r2SCAN+rVV10 run on rhombohedral Rb3AgTe2 [R-3c] finished: conduction-band density-of-states effective mass = 0.35 m0, electron effective density of states (Nc) at 300 K = 5.1e+18 per cm³, energy of the next conduction band above the lowest one = 0.88 eV, hole mass = 8.5 m0, DOS effective mass m*_DOS (holes) = 13 m0, effective DOS Nv (T = 300 K) = 1.1e+21 per cm³
r2SCAN+rVV10 shifted to the HSE06 gap run on C5H3CoN8NaO2 [C2/c] finished: RI (long-wavelength limit) = 1.82, high-frequency dielectric constant = 3.30, n at 589 nm = 1.87, static electronic birefringence = 0.407, birefringence at 589 nm = 0.445, Abbe coefficient = 18
r2SCAN run on monoclinic Y2AuSn [P21/m] finished: ⟨q_Bader⟩(Y) = 1.69 e, ⟨q_Bader⟩(Au) = -1.85 e, ⟨q_Bader⟩(Sn) = -1.53 e
r2SCAN run on trigonal Hf2Cu4ZnAl [P-3m1] finished: shortest Cu–Zn distance = 2.50 angstrom, shortest Cu–Al distance = 2.51 angstrom, shortest Hf–Cu distance = 2.63 angstrom